DFT results

PBE run on Nb (space group Im-3m) finished: electronic DOS in a window of about ±0.2 eV centered on the Fermi energy = 1.550 states/eV per atom, ⟨v_F⟩ = 5.507 10⁵ m/s
PBEsol run on HfZr2TiN4 (space group I-4m2) finished: electronic DOS in a window of about ±0.2 eV centered on the Fermi energy = 0.360 states/eV per atom, G_VRH = 167.6 GPa, polycrystalline Young's modulus (Hill) = 418.1 GPa, elastic tensor component C11 = 597.0 GPa, elastic tensor component C12 = 114.9 GPa, elastic tensor component C13 = 115.2 GPa
PBE run on TiTaAg2 (space group P-6m2) (remark: doubtful: the average over energy may be far from the value at the Fermi level itself, and can even change the other way) finished: electronic DOS in a window of about ±0.2 eV centered on the Fermi energy = 1.014 states/eV per atom
r2SCAN run on ZrTaC2 (space group P4/mmm) finished: electronic DOS in a window of about ±0.2 eV centered on the Fermi energy = 0.269 states/eV per atom, ⟨v_F⟩ = 7.945 10⁵ m/s
r2SCAN run on Pt3Ir (space group P-6m2), at the lattice parameters of Ru3Ir finished: electronic DOS in a window of about ±0.2 eV centered on the Fermi energy = 1.485 states/eV per atom, ⟨v_F⟩ = 3.418 10⁵ m/s, directionally averaged bare plasma frequency = 7.315 eV, bare in-plane plasma frequency ω_p,ab = 7.377 eV, c-axis unscreened plasma energy = 7.188 eV, ρ × λ (directional average) = 4.858 10⁻¹⁶ Ω m²
LDA run on Hf2TiSi3 (space group P-3m1) (remark: doubtful) finished: electronic DOS in a window of about ±0.2 eV centered on the Fermi energy = 0.182 states/eV per atom
LDA run on Li2AgGe (space group F-43m) finished: electronic DOS in a window of about ±0.2 eV centered on the Fermi energy = 0.256 states/eV per atom, ⟨v_F⟩ = 9.729 10⁵ m/s
r2SCAN run on niccolite (NiAs), pressurized to 15 GPa finished: electronic DOS in a window of about ±0.2 eV centered on the Fermi energy = 0.389 states/eV per atom, ⟨v_F⟩ = 6.687 10⁵ m/s, directionally averaged bare plasma frequency = 6.993 eV, bare in-plane plasma frequency ω_p,ab = 6.859 eV, c-axis unscreened plasma energy = 7.253 eV, ρ × λ (directional average) = 8.577 10⁻¹⁶ Ω m²
PBE run on AuCu (space group P4/mmm), at the lattice parameters of NiCu finished: electronic DOS in a window of about ±0.2 eV centered on the Fermi energy = 0.206 states/eV per atom, ⟨v_F⟩ = 12.77 10⁵ m/s, directionally averaged bare plasma frequency = 8.871 eV, bare in-plane plasma frequency ω_p,ab = 8.472 eV, c-axis unscreened plasma energy = 9.621 eV, ρ × λ (directional average) = 8.156 10⁻¹⁶ Ω m²
PBEsol run on rock-salt ZrC, shear strain of +2.25% between the [110] and [001] directions finished: electronic DOS in a window of about ±0.2 eV centered on the Fermi energy = 0.154 states/eV per atom, ⟨v_F⟩ = 5.416 10⁵ m/s, directionally averaged bare plasma frequency = 3.193 eV, ρ × λ (directional average) = 31.34 10⁻¹⁶ Ω m², E_strain = 3.191 meV atom⁻¹, shear stress τ = 3.529 GPa
r2SCAN run on Os (space group P63/mmc) finished: electronic DOS in a window of about ±0.2 eV centered on the Fermi energy = 0.553 states/eV per atom, ⟨v_F⟩ = 8.214 10⁵ m/s
PBEsol run on rock-salt HfC, uniaxial [001] strain of +3%, laterally clamped finished: electronic DOS in a window of about ±0.2 eV centered on the Fermi energy = 0.147 states/eV per atom, directionally averaged bare plasma frequency = 3.563 eV, bare in-plane plasma frequency ω_p,ab = 3.536 eV, c-axis unscreened plasma energy = 3.615 eV, ρ × λ (directional average) = 27.20 10⁻¹⁶ Ω m², product of resistivity and electron mean free path in the ab plane = 28.29 10⁻¹⁶ Ω m²
PBE run on Ti3WAl2C2 (space group P3m1) finished: electronic DOS in a window of about ±0.2 eV centered on the Fermi energy = 0.368 states/eV per atom
PBEsol run on B1 ScN, +2.25% biaxial strain in (001), no Poisson relaxation finished: electronic DOS in a window of about ±0.2 eV centered on the Fermi energy = 0.025 states/eV per atom, E_strain = 17.27 meV atom⁻¹, average in-plane stress (tensile positive) = 10.37 GPa
rev-vdW-DF2 run on cubic Ti3Sb finished: electronic DOS in a window of about ±0.2 eV centered on the Fermi energy = 1.668 states/eV per atom
revPBE run on AuCuSn2 (space group P-3m1) finished: electronic DOS in a window of about ±0.2 eV centered on the Fermi energy = 0.348 states/eV per atom, ⟨v_F⟩ = 11.13 10⁵ m/s, G_VRH = 22.62 GPa, polycrystalline Young's modulus (Hill) = 61.23 GPa, elastic tensor component C11 = 89.70 GPa, elastic tensor component C12 = 64.97 GPa
WC run on SbAl (space group Pmmn) finished: electronic DOS in a window of about ±0.2 eV centered on the Fermi energy = 0.436 states/eV per atom, ⟨v_F⟩ = 8.811 10⁵ m/s
WC run on Ti4CN2 (space group I4/mmm), at the lattice parameters of Hf4CN2 finished: electronic DOS in a window of about ±0.2 eV centered on the Fermi energy = 0.736 states/eV per atom
PBEsol run on Cd2AuSn (space group F-43m) finished: electronic DOS in a window of about ±0.2 eV centered on the Fermi energy = 0.494 states/eV per atom, ⟨v_F⟩ = 11.26 10⁵ m/s
PBE+SOC run on kotulskite (PdTe) (space group P63/mmc) finished: electronic DOS in a window of about ±0.2 eV centered on the Fermi energy = 0.502 states/eV per atom, ⟨v_F⟩ = 5.556 10⁵ m/s
r2SCAN run on Zr2Ir (space group I4/mcm) finished: electronic DOS in a window of about ±0.2 eV centered on the Fermi energy = 0.972 states/eV per atom, directionally averaged bare plasma frequency = 3.356 eV, bare in-plane plasma frequency ω_p,ab = 3.367 eV, c-axis unscreened plasma energy = 3.335 eV, ρ × λ (directional average) = 15.04 10⁻¹⁶ Ω m², product of resistivity and electron mean free path in the ab plane = 15.49 10⁻¹⁶ Ω m²
LDA run on PtIn2 (space group Fm-3m) finished: electronic DOS in a window of about ±0.2 eV centered on the Fermi energy = 0.372 states/eV per atom, ⟨v_F⟩ = 11.59 10⁵ m/s
PBEsol run on AgCuSn2 (space group Pmm2) finished: electronic DOS in a window of about ±0.2 eV centered on the Fermi energy = 0.368 states/eV per atom, directionally averaged bare plasma frequency = 7.204 eV, ρ × λ (directional average) = 11.11 10⁻¹⁶ Ω m²
RPBE run on rock-salt TiN (space group Fm-3m) finished: electronic DOS in a window of about ±0.2 eV centered on the Fermi energy = 0.405 states/eV per atom, ⟨v_F⟩ = 7.292 10⁵ m/s, directionally averaged bare plasma frequency = 7.874 eV, ρ × λ (directional average) = 5.964 10⁻¹⁶ Ω m²; vs measured: plasma energy 7 eV